{"formula": "Ba2TiTaO6", "sg": "P4/mmm", "case": "neutral O vacancy (next to 2 Ta), 30-atom cell, from the pure elements", "xc": "GGA-PBE", "remark": "doubtful: it includes the strain energy of another functional's geometry", "formation energy [eV]": 6.64}
{"formula": "intermetallic Au5Sn", "sg": "No. 155", "case": "neutral tin vacancy defect (Vac_Sn), 24-atom cell, Au-rich", "xc": "PET-OMat-S (machine-learned potential)", "formation energy [eV]": 0.51}
{"formula": "GaAlAsSb", "sg": "R3m", "case": "neutral As-on-Ga antisite, under +0.8% of biaxial strain in the (0001) plane (on the ordered crystal's own axes), 28-atom cell, from the pure elements", "xc": "PBE+D4", "remark": "doubtful", "formation energy [eV]": 1.36}
{"formula": "ordered Ge0.75Si0.25", "sg": "No. 156", "case": "neutral germanium vacancy defect (Vac_Ge) (next to 3 Ge and 1 Si), 36-atom cell, Ge-rich", "xc": "GGA-PBE", "formation energy [eV]": 2.24}
{"formula": "ordered Ba0.5Sr0.5HfO3", "sg": "No. 65", "case": "neutral oxygen vacancy defect (Vac_O) (site 1 of 2), 30-atom cell, from the pure elements", "xc": "GGA-PBE", "formation energy [eV]": 6.54}
{"formula": "ordered Hf0.5Zr0.25Ti0.25O2", "sg": "No. 6", "case": "neutral hafnium vacancy defect (Vac_Hf) (site 1 of 2), 24-atom cell, from the pure elements", "xc": "SevenNet-l3i5 (machine-learned potential)", "formation energy [eV]": 15.72}
{"formula": "MnB2 (manganese boride)", "sg": "No. 191", "case": "neutral boron vacancy defect (Vac_B), 24-atom cell, Mn-rich", "xc": "GGA-PBE", "remark": "not the ground state", "formation energy [eV]": -0.01}
{"formula": "TaNbO5 (tantalum niobium oxide)", "sg": "No. 6", "case": "neutral niobium vacancy defect (Vac_Nb), 28-atom cell, from the pure elements", "xc": "GGA-PBEsol", "formation energy [eV]": 15.38}
{"formula": "Al2Cu", "sg": "P-3m1", "case": "neutral H interstitial, under +2% of biaxial strain in the (0001) plane ({111} on the underlying cubic axes), 27-atom cell, Al-rich", "xc": "GGA-PBEsol", "remark": "doubtful", "formation energy [eV]": 0.46}
{"formula": "CoNiSi4 (cobalt nickel silicide)", "sg": "No. 123", "case": "neutral silicon vacancy defect (Vac_Si), 24-atom cell, from the pure elements", "xc": "MACE-MPA-0 (machine-learned potential)", "formation energy [eV]": 1.56}
{"formula": "intermetallic TiNiCd", "sg": "No. 189", "case": "neutral titanium vacancy defect (Vac_Ti), 27-atom cell, from the pure elements", "xc": "r²SCAN", "remark": "doubtful: it includes the strain energy of another functional's geometry", "formation energy [eV]": 1.55}
{"formula": "GaIn2P2As", "sg": "No. 156", "case": "neutral gallium vacancy defect (Vac_Ga), 24-atom cell, from the pure elements", "xc": "SevenNet-0 (machine-learned potential)", "formation energy [eV]": 2.25}
{"formula": "Al2CS", "sg": "No. 160", "case": "neutral aluminum vacancy defect (Vac_Al) (3-fold site), 28-atom cell, from the pure elements", "xc": "MACE-MPA-0 (machine-learned potential)", "formation energy [eV]": 4.83}
{"formula": "intermetallic K2AgBi", "sg": "No. 63", "case": "neutral bismuth vacancy defect (Vac_Bi), 32-atom cell, from the pure elements", "xc": "rSCAN", "remark": "doubtful: it includes the strain energy of another functional's geometry", "formation energy [eV]": 2.66}
{"formula": "Ca2Mg4AsN3", "sg": "No. 8", "case": "neutral lithium interstitial (Li_i), 50-atom cell, from the pure elements", "xc": "PBE+D3(BJ)", "remark": "doubtful: it includes the strain energy of another functional's geometry", "formation energy [eV]": 0.26}
{"formula": "ordered Zr0.25Ti0.75Si", "sg": "No. 6", "case": "neutral titanium vacancy defect (Vac_Ti) (site 3 of 3), 32-atom cell, from the pure elements", "xc": "GGA-PBEsol", "formation energy [eV]": 3.69}
{"formula": "Pb2TiNbO6 (lead titanium niobium oxide)", "sg": "No. 123", "case": "neutral oxygen self-interstitial (O_i), 30-atom cell, from the pure elements", "xc": "GGA-PBEsol", "formation energy [eV]": -1.85}
{"formula": "ordered AlSb0.5As0.5", "sg": "No. 115", "case": "neutral arsenic vacancy defect (Vac_As), 32-atom cell, from the pure elements", "xc": "GGA-PBEsol", "formation energy [eV]": 3.59}
{"formula": "alpha-B", "sg": "No. 166", "case": "neutral single vacancy (Vac_B) (6-fold site), 48-atom cell, from the pure elements", "xc": "GGA-PBE", "remark": "doubtful: it includes the strain energy of another functional's geometry", "formation energy [eV]": 4.32}
{"formula": "intermetallic Ag2Al5", "sg": "No. 166", "case": "neutral nitrogen interstitial (N_i), 28-atom cell, Ag-rich", "xc": "GGA-PBEsol", "formation energy [eV]": -0.92}
{"formula": "SnS2", "case": "neutral S-on-Sn antisite in a sheet, 36-atom cell, Sn-rich", "xc": "GGA-PBEsol", "formation energy [eV]": 3.35}
{"formula": "NaO (sodium oxide)", "sg": "No. 189", "case": "neutral sodium vacancy defect (Vac_Na) (site 2 of 2), 36-atom cell, Na-rich", "xc": "r²SCAN", "remark": "doubtful: it includes the strain energy of another functional's geometry", "formation energy [eV]": 2.89}
{"formula": "LaRh3B2 (lanthanum rhodium boride)", "sg": "No. 191", "case": "neutral lanthanum vacancy defect (Vac_La), 36-atom cell, from the pure elements", "xc": "BLYP", "remark": "doubtful: it includes the strain energy of another functional's geometry", "formation energy [eV]": 1.00}
{"formula": "YSc2In2N5", "sg": "C2/m", "case": "neutral N vacancy (next to 3 In, 1 Sc and 2 Y), 30-atom cell, from the pure elements", "xc": "GGA-PBE", "remark": "doubtful: it includes the strain energy of another functional's geometry", "formation energy [eV]": 2.47}
{"formula": "Ge2N2O", "sg": "No. 36", "case": "neutral lithium interstitial (Li_i), 30-atom cell, from the pure elements", "xc": "GGA-PBE", "formation energy [eV]": -0.82}
{"formula": "post-perovskite CaIrO3", "case": "neutral calcium vacancy defect (Vac_Ca), 30-atom cell, from the pure elements", "xc": "DFT-LDA", "remark": "doubtful: it includes the strain energy of another functional's geometry", "formation energy [eV]": 6.85}
{"formula": "ordered PbZr0.5Ti0.5O3", "sg": "No. 25", "case": "neutral antisite zirconium on the lead sublattice (Zr_Pb), 30-atom cell, from the pure elements", "xc": "GGA-PBEsol", "remark": "doubtful: it includes the strain energy of another functional's geometry", "formation energy [eV]": -2.01}
{"formula": "Li2TaNbO6", "sg": "R3", "case": "neutral Li-on-Nb antisite, 40-atom cell, from the pure elements", "xc": "GGA-PBEsol", "formation energy [eV]": 12.63}
{"formula": "TiS2 (titanium sulfide)", "sg": "No. 164", "case": "neutral titanium vacancy defect (Vac_Ti), 27-atom cell, S-rich", "xc": "PET-OMAD-S (machine-learned potential)", "remark": "doubtful: it includes the strain energy of another functional's geometry", "formation energy [eV]": 3.32}
{"formula": "ordered AlP0.25As0.5Sb0.25", "sg": "No. 160", "case": "neutral antisite aluminum on the antimony sublattice (Al_Sb), 32-atom cell, from the pure elements", "xc": "MS2", "remark": "doubtful: it includes the strain energy of another functional's geometry", "formation energy [eV]": 1.76}
{"formula": "MgV2O6", "sg": "C2/m", "case": "neutral H interstitial, 27-atom cell, from the pure elements", "xc": "GGA-PBEsol", "formation energy [eV]": -0.13}
{"formula": "LiPt6Pd", "sg": "P4/mmm", "case": "neutral Li vacancy, 32-atom cell, from the pure elements", "xc": "RPBE", "remark": "doubtful: it includes the strain energy of another functional's geometry", "formation energy [eV]": 2.42}